{"formula": "Mg₃N₂", "sg": "R3̄c", "case": "at 8 GPa", "xc": "PET-OMat-S (machine-learned potential)", "orientation-averaged phonon thermal conductivity at room temperature [W/m-K]": 14.44, "phonon thermal conductivity perpendicular to the c-axis at room temperature [W/m-K]": 13.66, "c-axis lattice thermal conductivity at room temperature [W/m-K]": 15.98, "direction-averaged lattice contribution to the thermal conductivity at room temperature with every element isotopically pure [W/m-K]": 14.96}
{"formula": "WTi3N4", "sg": "P3m1", "xc": "HSE", "bulk modulus B [GPa]": 237}